Simulation summary

Compound, Symmetry, System, Functional, Computed band-gap energy [eV]
AlHf2NbO8, I-4m2, -0.8% biaxial strain in the (001) plane, HSE06, 4.12
Mg2CdAs2O8, P-1, -, WC, 2.65
Tl3PoF, Pm-3m, -, PBEsol, 0.00
ZnWSe4, P2/c, -, LDA, 0.00